| Compound | Symmetry | Method | Remark | Enthalpy of formation [eV atom⁻¹] | measured |
|---|---|---|---|---|---|
| Ti₃Ir₃GeSi₂ | P-62m | SCAN | doubtful: it includes the strain energy of another functional's geometry | -1.0 | - |
| SbSn2 | P2 | PBE+D3 | - | 0.1 | - |
| InGaAsSb | Cm | r²SCAN | doubtful: it includes the strain energy of another functional's geometry | -0.3 | - |
| Mn₂Si₅ | P4/mmm | PBE | - | -0.2 | - |
| Ti7Ru3Al4 | P4mm | PBEsol | doubtful: it includes the strain energy of another functional's geometry | -0.5 | - |
| CuGeAl₂S₅ | P3m1 | SevenNet-0 (machine-learned potential) | doubtful: it includes the strain energy of another functional's geometry | -0.6 | - |
| Hf₂Cd | I4/mmm | PBEsol | - | -0.1 | - |
| BaBe₂FeO₄ | P-62c | PBE+U | - | -2.7 | - |
| NiPdGeSi | Pmn2₁ | r²SCAN | - | -0.4 | - |
| TaNbO4 | P-421m | LAK | doubtful: it includes the strain energy of another functional's geometry | -2.9 | - |
| PbCdS₂ | R-3m | PET-OMAD-S (machine-learned potential) | - | -0.5 | - |
| LiNbSO | Imm2 | PBE | - | -1.6 | - |
| Zr₂SnGeO₈ | Cmm2 | PBEsol | - | -2.6 | - |
| AgTlSe₂ | P3m1 | PBE | - | -0.2 | - |
| TaMo₂ReS₈ | P2/m | rev-vdW-DF2 | - | -0.8 | - |
| AlB₇As₈ | P-6m2 | PBE+D3(BJ) | - | 0.5 | - |
| Ta₂PdS₆ | C2/m | PBE | doubtful: it includes the strain energy of another functional's geometry | -0.9 | - |
| AuCu3-type YIn₃ | - | LDA | - | -0.5 | - |
| NiAsS | Immm | PBEsol | - | -0.1 | - |
| Al₄Bi₂AsSb | P-42m | PET-OMAD-S (machine-learned potential) | - | 0.0 | - |
| CSn2SiO8 | P3m1 | r²SCAN | doubtful: it includes the strain energy of another functional's geometry | -1.5 | - |
| Li₄Ni₃O₃F₄ | I4/mmm | PBE+U | - | -2.3 | - |
| CuGaSe₂ | I4₁/amd | LDA | - | -0.3 | CuGaSe2 (I-42d): formation enthalpy = -316.6 kJ/mol |
| In4GaSbAs4 | I4mm | LDA | doubtful: it relaxed to a cell whose proportions differ from the given one's by over 8% | 0.0 | - |
| tetragonal ZnV₂O₄ | - | PBEsol | - | -2.1 | - |
| ScAl₂GaO₆ | R3 | LDA | doubtful: it includes the strain energy of another functional's geometry | -3.2 | - |
| zincblende SiGe | F-43m | MS2 | doubtful: it includes the strain energy of another functional's geometry | 0.0 | - |
| Pb₂CuWSe₆ | I4/m | PBEsol | - | -0.2 | - |
| Hf₄Cr₃N₇ | C2/m | SevenNet-l3i5 (machine-learned potential) | - | -1.2 | - |
| Cu2CoSnS4 | Fmm2 | PBEsol | - | -0.3 | - |
| SrPbTi₂O₆ | Pmm2 | WC | doubtful: it includes the strain energy of another functional's geometry | -2.8 | - |
| Al₆P₃As₂Sb | P3m1 | PBEsol | - | -0.4 | - |